Computed values

compound, space group, system, method, total energy per atom referenced to zero strain [meV per atom], uniaxial stress (tension positive) [GPa]
Mg2Pd6B, Fm-3m, +1.5% [110] uniaxial strain, SevenNet-l3i5 (machine-learned potential), 0.905, 1.269